First-principles data

We ran HSE06 on Li2AgF5 (C2/m) and found that its computed band gap is 1.7 eV.
We ran r²SCAN on Mg3Cu3Ga8 (Immm) and found that its computed band gap is 0.0 eV.
When Cu2BeGeSe4 (I-4) is calculated with an optimally tuned hybrid with spin-orbit coupling, the computed band gap is 1.4 eV.
We ran evGW0 on cubic perovskite YAlO<sub>3</sub> and found that its computed band gap is 5.4 eV.
When orthorhombic KZrS<sub>2</sub>F (Pnma) is calculated with HSE06, the computed band gap is 1.5 eV.
We ran DD-r2SCANH with spin-orbit coupling on monoclinic strontium yttrium gallium oxide Sr<sub>6</sub>Y<sub>2</sub>Ga<sub>4</sub>O<sub>15</sub> (P2/c) and found that its computed band gap is 6.7 eV.
We ran HSE06 on rhombohedral RbBS<sub>2</sub> (R-3c) and found that its computed band gap is 3.8 eV.
In experiments on GeTe2 (amorphous), the optical gap is 0.85 eV (film, as-deposited, 100 nm thick, Tauc plot). We ran r2SCAN+rVV10 on trigonal GeTe<sub>2</sub> (P-3m1) and found that its computed band gap is 0.0 eV.
We ran HSE06 on Li4MnFe3(BO3)4 (P1) and found that its computed band gap is 3.3 eV.
When rhombohedral ordered ZnTe<sub>0.2</sub>Se<sub>0.8</sub> (R3m) is calculated with G0W0 with spin-orbit coupling, the computed band gap is 1.5 eV.
When P3N5 (amorphous) is measured, the optical gap is 5.1 eV (film, approximate value). When γ-P<sub>3</sub>N<sub>5</sub> is calculated with HSE06, the computed band gap is 4.1 eV.
When orthorhombic ZnAl<sub>4</sub>As<sub>4</sub>Se (Pmn2<sub>1</sub>) is calculated with HSE06, the computed band gap is 2.2 eV.
When tetragonal barium lanthanum iron oxide BaLa<sub>2</sub>Fe<sub>2</sub>O<sub>7</sub> (I4/mmm) is calculated with r²SCAN, the computed band gap is 1.8 eV.
When TeBrCl (P21/c) is calculated with HSE06, the computed band gap is 1.7 eV.
When monoclinic rubidium potassium aluminum oxide Rb<sub>2</sub>KAlO<sub>3</sub> (C2/m) is calculated with HSE06, the computed band gap is 4.4 eV.
When tetragonal magnesium mercury zinc sulfide Mg<sub>2</sub>HgZnS<sub>4</sub> (I-42m) is calculated with HSE06, the computed band gap is 2.8 eV.
When BaSm2Te4 (Pnma) is calculated with HSE06 (remark: 4f levels left out), the computed band gap is 1.3 eV.
When orthorhombic calcium zirconium oxide Ca<sub>2</sub>ZrO<sub>4</sub> (Pbam) is calculated with GW (G0W0@r2SCAN), the computed band gap is 6.2 eV.
We ran HSE06 on orthorhombic gadolinium yttrium vanadium oxide GdY<sub>3</sub>V<sub>4</sub>O<sub>16</sub> (C222) and found that its computed band gap is 4.5 eV.
We ran r²SCAN on Li8Bi2Te (I4/mmm) and found that its computed band gap is 1.1 eV.
When Sr3Fe2O5 (Immm) is calculated with HSE06, the computed band gap is 2.1 eV.
When NaCa6La (Fm-3m) (no spin) is calculated with r²SCAN, the computed band gap is 0.0 eV.
We ran r²SCAN on rock-salt LuSe and found that its computed band gap is 0.0 eV.
When rhombohedral Al<sub>3</sub>O<sub>3</sub>N (R-3m) is calculated with HSE06, the computed band gap is 5.9 eV.
We ran HSE06 on CaSO4 (P6222) and found that its computed band gap is 7.6 eV.
When monoclinic potassium mercury fluoride K<sub>2</sub>Hg<sub>3</sub>F<sub>8</sub> (C2/m) is calculated with HSE06, the computed band gap is 3.8 eV.
When Zn2SiTe4 (I-4) is calculated with HSE06, the computed band gap is 1.6 eV.
We ran r²SCAN on hexagonal intermetallic Pr<sub>5</sub>Sn<sub>3</sub> (P6<sub>3</sub>/mcm) (treated as non-magnetic) (remark: 4f levels left out) and found that its computed band gap is 0.0 eV.
We ran r²SCAN on orthorhombic scandium zinc sulfide Sc<sub>4</sub>ZnS<sub>2</sub> (Cmcm) and found that its computed band gap is 0.0 eV.
When BaBOF3 (P21/c) is calculated with HSE06, the computed band gap is 9.1 eV.
We ran GW (G0W0@HSE06) on K2Sr3I8 (C2/m) (start: HSE06) and found that its computed band gap is 6.7 eV.
We ran r2SCANh on half-Heusler ZrRhSb and found that its computed band gap is 1.7 eV.